DFT results

tetragonal Mo4WNb5 in P4/mmm, (101) surface plane, 12.5 Å thick film by DFT-r2SCAN -> WF 3.61 eV